reaction cyclo[C(CH3)(NCH3)N(CH3)SiH2]* → SiH2N(C(CH3)(NCH3))(CH3)* on Ni/Si-terminated NiSi(010) (axes b < a < c) by rev-vdW-DF2 (remark: not checked against measurements; a bond is so stretched that an adsorbate may be little more than its pieces) -> energy change of the surface reaction, each species adsorbed on its own -0.90 eV
β-Si<sub>3</sub>N<sub>4</sub>, H on the N site (H<sub>N</sub>), 2c (on the threefold axis) N site, charge -2, H relaxed off the site, like an interstitial beside a vacancy, no free-carrier scattering, 1e20 defects/cm³, averaged over directions by PBEsol (partly with r2SCAN force constants) + T-matrix and Boltzmann transport (remark: the same calculation in r2SCAN missed its lab check on dopants that give free carriers; the defect's scattering is probably a little low; this method makes the pure crystal's conductivity far too high; rough, as an atom is too loosely held to be harmonic) -> lattice thermal conductivity (LTC) at T = 200 K 108 W/(m K), lattice thermal conductivity (LTC) at T = 400 K 61.7 W/(m K), lattice thermal conductivity (LTC) at T = 600 K 44.0 W/(m K)